DFT results

crystal, symmetry, case, method, remark, result
fcc Co, -, "(110) face, d_slab = 8.7 Å", GGA-PBE, -, net spin moment 1.70 μ_B/atom
GeSiP2, Cm, "sheet, 1 layer", PBE+D3(BJ), -, cleavage energy Ecl 0.42 J/m²
ZrGeO4, No. 119, "(100) face, d_slab = 5.8 Å", GGA-PBE, -, E_surf 0.70 J/m²
CaCrO4, No. 141, "(110) face, d_slab = 10.4 Å", GGA-PBE, doubtful, E_surf 0.40 J/m²
CoTe2, No. 58, "Ni_{Co} center, 1 of 8 replaced", GGA-PBEsol, -, unit-cell parameter a 5.265 Å; length of lattice vector b 6.212 Å; cell parameter along the c axis 3.867 Å; average distance from the dopant site to its 6 nearest neighbors 2.581 Å; per-atom volume change ΔV/V0 0.571 %
ordered PtSi0.75Ge0.25, No. 6, -, MACE-MPA-0 (machine-learned potential), -, Voigt–Reuss–Hill shear modulus 60.95 GPa; modulus of elasticity (Hill average) 164.5 GPa; highest Γ-point phonon frequency of the simulation cell 364.4 cm⁻¹; ΔE_mix vs. Pnma PtSi and Pnma PtGe 2.990 meV/atom
Sn2GeSi, P3m1, "B substituting for Si (next to 1 Ge and 3 Sn), 1 in 8", r²SCAN, doubtful, energy of substitution 0.72 eV
ordered In0.5Ga0.5N, No. 160, "neutral V_{N} center (next to 3 Ga and 1 In), 28-atom supercell, referenced to the pure elements", LDA, doubtful: it includes the strain energy of another functional's geometry, ΔEf 2.97 eV